unsupported 6-cation-layer slab model of the rutile (P42/mnm) SnO2 (110) surface, 2×1 cell, bare, doped with 1 Ge for Sn per 43 Å² cell, dopants in the outermost cation layer by LDA on r2SCAN+rVV10 geometries (remark: the same calculation in r2SCAN+rVV10 missed its lab check) => Ge segregation energy relative to the film center, negative when favorable -0.090 eV per Ge
isolated TiO2(101) slab of 6 cation layers cleaved from bulk anatase (I41/amd), 2×1 cell, bare, doped with 1 Ge for Ti per 39 Å² cell, dopants in the second cation layer by r2SCAN+rVV10 (remark: this method missed its lab check) => Ge segregation energy relative to the film center, negative when favorable -0.028 eV per Ge